Calculated properties

| Formula | Space group | Case | Functional | Remark | Overall reaction energy per atom removed [eV] |
|---|---|---|---|---|---|
| bulk ZrF4 | C2/c | etch reaction ZrF4(s) + 2 Hacnac(g) → ZrF2(acnac)2(g) + 2 HF(g) (acnac = 4-iminopent-2-en-2-olate) | ωB97M-V//r2SCAN+rVV10 | only r2SCAN+rVV10 has a lab check's verdict | 2.43 |
| F-covered monoclinic HfO2(-111), 18.3 F atoms/nm² | - | reaction Hf* + 4 F* + 4 CH3COOH(g) → Hf vacancy + Hf(CH3COO)4(g) + 4 HF(g) at a top Hf atom (originally bonded to 6 F; already out on the surface, 6.3 Å from its lattice site), on a reconstructed surface, cell area 1.31 nm² | RPBE//r2SCAN+rVV10 | r2SCAN+rVV10 missed its lab check on which materials etch; the surface has many rebuilt forms, and lower ones may exist; the surface is metastable, as it has a lower form | 2.31 |